[harmonic transition-state theory on RPBE//rev-vdW-DF2] dissociation of adsorbed HfH(NH)F into adsorbed Hf(NH)F and H on the Hf/N-terminated HfN(100) surface: log10 of the forward rate constant in s⁻¹ (200 °C) = 1.7, log10 of the forward rate constant in s⁻¹ (300 °C) = 3.6, log10 of the forward rate constant in s⁻¹ (400 °C) = 5.0, log10 of the backward rate constant in s⁻¹ (300 °C, per site at unit coverages) = 8.6
[harmonic transition-state theory on optB88-vdW//rev-vdW-DF2] PtF6* → PtF5* + F* on Si-terminated PtSi(011) (b < a < c) with 17.7 Pt nm⁻² preadsorbed, A = 1.58 nm² (remark: the same calculation in rev-vdW-DF2 missed its lab check on clean surfaces' barriers; may be too fast, as any rise to the separated fragments isn't counted): log10 of the forward rate constant in s⁻¹ (200 °C) = 4.1, log10 of the forward rate constant in s⁻¹ (300 °C) = 5.6, log10 of the forward rate constant in s⁻¹ (400 °C) = 6.6, log10 of the reaction probability per collision from the gas (300 °C) = 0.0